diffusion of the Si self-interstitial along the coincidence interface of Si-terminated NiSi2(111) with Ta-terminated WC-type TaN(0001), coincidence-site match of 7:12 surface cells, θ = 10.9°, TaN strain -1%, -1% by DFT (PBEsol) (remark: the same calculation in r2SCAN missed its lab check; an idealized interface; a path might leave an antisite behind; the defect's lowest form includes an antisite, and might come apart) -> excess migration barrier over bulk for the easiest direction 0.85 eV, migration barrier in the easiest direction minus the bulk's, plus the segregation energy -2.28 eV
diffusion of the Si self-interstitial along the Σ5 (310)[001] symmetric tilt grain boundary in fluorite CoSi2 by DFT (r2SCAN) (remark: not checked against measurements; the defect's lowest form includes an antisite, and might come apart; a path might leave an antisite behind; may depend on the cell's width) -> excess migration barrier over bulk for the easiest direction -1.64 eV, migration barrier in the easiest direction minus the bulk's, plus the segregation energy -2.83 eV
diffusion of the pair of substitutional Al and a vacancy on Ta sites along the (10-13) twin boundary in WC-type TaN by RPBE (remark: not checked against measurements; not relaxed in its magnetic state) -> excess migration barrier over bulk for the easiest direction -0.86 eV, migration barrier in the easiest direction minus the bulk's, plus the segregation energy -3.32 eV
F interstitial transport along the (131) twin in C54-structured TiSi2, axis convention a < b < c (shortest to longest) by DFT (PBEsol) (remark: not checked against measurements; some host atoms leave their sites in the lowest form) -> excess migration barrier over bulk for the easiest direction 0.80 eV, migration barrier in the easiest direction minus the bulk's, plus the segregation energy -0.25 eV